According to r²SCAN+rVV10, an F atom (bonded to Ta, and to Si of the surface; one of 2 alike) of intact adsorbed TaF5 on clean CoSi2(111) surface with Si–Co–Si trilayer termination (surface coverage 0.91 nm⁻²) (remark: partly dissociated, with a bond stretched by over 18%) has an interatomic distance between bonded F and Ta atoms of 2.31 angstrom, a d(F–Si_surf) of 1.69 angstrom and a vertical position with respect to the top non-H surface atom prior to adsorption of 1.7 angstrom.